[r2SCAN+rVV10] As2Se3 in the amorphous state, one triplet O2 molecule, at one supercell's bottleneck, with a closest O–As contact of 2.91 Å and its centre 1.57 Å from the nearest atom of the empty host (remark: not checked against measurements; a learned potential made the glass; the search can miss sites where the gas takes an electron or reacts; one of the path's saddles is unconfirmed, so the barrier may be too low): barrier to permeation (highest point of the easiest path through the glass, relative to the free gas) = 0.57 eV, barrier to diffusion (highest point of the easiest path through the glass, relative to the lowest site) = 0.81 eV, zero-point correction to the barrier to permeation = 0.03 eV
[rev-vdW-DF2 on r2SCAN+rVV10 geometries] amorphous GeS2, one HF molecule, at one cell's bottleneck, centred 2.38 Å from the nearest atom of the undisturbed glass, closest contact H to S 2.01 Å (remark: not checked against measurements; a learned potential made the glass): barrier to permeation (highest point of the easiest path through the glass, relative to the free gas) = -0.01 eV, barrier to diffusion (highest point of the easiest path through the glass, relative to the lowest site) = 0.43 eV
[r2SCAN on r2SCAN+rVV10 geometries] Zr2Al2O7 in the amorphous state, one N2 molecule, at one cell's bottleneck, in a ring of 3 Al, 2 Zr and 5 O atoms, centred 0.52 Å from the nearest atom of the undisturbed glass, closest contact N to O 2.16 Å (remark: not checked against measurements; a learned potential made the glass; bonds of the glass change; for the intact gas, which may also react with the glass): barrier to permeation (highest point of the easiest path through the glass, relative to the free gas) = 4.55 eV, barrier to diffusion (highest point of the easiest path through the glass, relative to the lowest site) = 3.30 eV
[PBE0-D3(BJ) on r2SCAN+rVV10 geometries] a-SiCN:H with 21 at.% H (modeled as Si46N32C26H28), one CH4 molecule, at one cell's bottleneck, in a ring of 9 Si, 4 C and 5 N atoms, centred 1.18 Å from the nearest atom of the undisturbed glass, closest contact H to H 1.65 Å (remark: not checked against measurements; the glass is a bond-switching model; for the intact gas, which may also react with the glass): barrier to permeation (highest point of the easiest path through the glass, relative to the free gas) = 2.63 eV, barrier to diffusion (highest point of the easiest path through the glass, relative to the lowest site) = 2.55 eV
[rev-vdW-DF2 on r2SCAN+rVV10 geometries] Ga2O3 in the amorphous state, one Ar atom, at one cell's bottleneck, in a ring of 5 Ga and 5 O atoms, centred 1.67 Å from the nearest atom of the undisturbed glass, closest contact Ar to O 2.36 Å (remark: not checked against measurements; a learned potential made the glass; bonds of the glass change; a lower path may be missing; the top is approximate, as no saddle converged): barrier to permeation (highest point of the easiest path through the glass, relative to the free gas) = 4.95 eV, barrier to diffusion (highest point of the easiest path through the glass, relative to the lowest site) = 4.57 eV
[r2SCAN on r2SCAN+rVV10 geometries] Hf2Si2O5N2 in the amorphous state, one He atom, at one cell's bottleneck, in a ring of 2 Hf, 2 Si, 1 N and 3 O atoms, centred 1.87 Å from the nearest atom of the undisturbed glass, closest contact He to O 2.06 Å (remark: not checked against measurements; a learned potential made the glass): barrier to permeation (highest point of the easiest path through the glass, relative to the free gas) = 1.42 eV, barrier to diffusion (highest point of the easiest path through the glass, relative to the lowest site) = 1.42 eV
[rev-vdW-DF2 on r2SCAN+rVV10 geometries] amorphous Nb2O5, one triplet O2 molecule, at one cell's bottleneck, in a ring of 5 Nb and 5 O atoms, centred 2.16 Å from the nearest atom of the undisturbed glass, closest contact O to O 2.47 Å (remark: not checked against measurements; a learned potential made the glass; the search can miss sites where the gas takes an electron or reacts): barrier to permeation (highest point of the easiest path through the glass, relative to the free gas) = 1.46 eV, barrier to diffusion (highest point of the easiest path through the glass, relative to the lowest site) = 1.46 eV
[r2SCAN+rVV10] SnO2 in the amorphous state, one H2 molecule, at one cell's bottleneck, in a ring of 4 Sn and 4 O atoms, centred 1.63 Å from the nearest atom of the undisturbed glass, closest contact H to O 1.95 Å (remark: not checked against measurements; a learned potential made the glass; for the intact gas, which may also react with the glass; a lower path may be missing): barrier to permeation (highest point of the easiest path through the glass, relative to the free gas) = 2.54 eV, barrier to diffusion (highest point of the easiest path through the glass, relative to the lowest site) = 2.08 eV, zero-point correction to the barrier to permeation = 0.22 eV
[r2SCAN+rVV10] amorphous GeSe, one Ar atom, at one cell's bottleneck, in a ring of 11 Ge and 5 Se atoms, centred 1.83 Å from the nearest atom of the undisturbed glass, closest contact Ar to Se 3.00 Å (remark: not checked against measurements; a learned potential made the glass; the top is approximate, as no saddle converged): barrier to permeation (highest point of the easiest path through the glass, relative to the free gas) = 1.47 eV, barrier to diffusion (highest point of the easiest path through the glass, relative to the lowest site) = 1.30 eV, zero-point correction to the barrier to permeation = 0.02 eV
[rev-vdW-DF2 on r2SCAN+rVV10 geometries] TiSi2O6 in the amorphous state, one He atom, at one cell's bottleneck, in a ring of 2 Ti, 4 Si and 6 O atoms, centred 2 Å from the nearest atom of the undisturbed glass, closest contact He to O 2.32 Å (remark: not checked against measurements; a learned potential made the glass): barrier to permeation (highest point of the easiest path through the glass, relative to the free gas) = 0.32 eV
[rev-vdW-DF2 on r2SCAN+rVV10 geometries] GeSe2 in the amorphous state, one CO2 molecule (remark: not checked against measurements; a learned potential made the glass; in some cells counted from a lower form of the glass, or the top is approximate, as no saddle converged): barrier to permeation (highest point of the easiest path through the glass, relative to the free gas, median over 5 cells) = 0.43 eV, barrier to diffusion (highest point of the easiest path through the glass, relative to the lowest site, median over 5 cells) = 0.84 eV
[rev-vdW-DF2 on r2SCAN+rVV10 geometries] CaMgSi2O6 in the amorphous state, one triplet O2 molecule, at one cell's bottleneck, in a ring of 2 Ca, 1 Mg, 4 Si and 7 O atoms, centred 2.2 Å from the nearest atom of the undisturbed glass, closest contact O to O 2.40 Å (remark: not checked against measurements; a learned potential made the glass; bonds of the glass change; the search can miss sites where the gas takes an electron or reacts): barrier to permeation (highest point of the easiest path through the glass, relative to the free gas) = 1.43 eV, barrier to diffusion (highest point of the easiest path through the glass, relative to the lowest site) = 1.64 eV
[r2SCAN on r2SCAN+rVV10 geometries] La2Si2O7 in the amorphous state, one Kr atom, at one supercell's bottleneck, with a closest Kr–O contact of 2.85 Å and its centre 1.67 Å from the nearest atom of the empty host (remark: not checked against measurements; a learned potential made the glass; bonds of the glass change; a lower path may be missing; the top is approximate, as no saddle converged): barrier to permeation (highest point of the easiest path through the glass, relative to the free gas) = 3.55 eV, barrier to diffusion (highest point of the easiest path through the glass, relative to the lowest site) = 2.09 eV
[rev-vdW-DF2 on r2SCAN+rVV10 geometries] a-SiO2 (normal density, bond-switching model), one NO molecule, at one cell's bottleneck, in a ring of 9 Si and 9 O atoms, centred 2.1 Å from the nearest atom of the undisturbed glass, closest contact N to O 2.42 Å (remark: not checked against measurements; the glass is a bond-switching model; the search can miss sites where the gas takes an electron or reacts): barrier to permeation (highest point of the easiest path through the glass, relative to the free gas) = 0.76 eV, barrier to diffusion (highest point of the easiest path through the glass, relative to the lowest site) = 1.05 eV
[r2SCAN on r2SCAN+rVV10 geometries] Y2Si2O7 in the amorphous state, one Ar atom, at one cell's bottleneck, in a ring of 4 Y, 2 Si and 6 O atoms, centred 1.83 Å from the nearest atom of the undisturbed glass, closest contact Ar to O 2.56 Å (remark: not checked against measurements; a learned potential made the glass; bonds of the glass change; one of the path's saddles is unconfirmed, so the barrier may be too low): barrier to permeation (highest point of the easiest path through the glass, relative to the free gas) = 4.06 eV, barrier to diffusion (highest point of the easiest path through the glass, relative to the lowest site) = 3.19 eV
[r2SCAN+rVV10] GeO2 in the amorphous state, one HF molecule, at one cell's bottleneck, in a ring of 9 Ge and 9 O atoms, centred 2.08 Å from the nearest atom of the undisturbed glass, closest contact H to O 2.19 Å (remark: not checked against measurements; a learned potential made the glass): barrier to permeation (highest point of the easiest path through the glass, relative to the free gas) = -0.21 eV, barrier to diffusion (highest point of the easiest path through the glass, relative to the lowest site) = 0.58 eV, zero-point correction to the barrier to permeation = 0.04 eV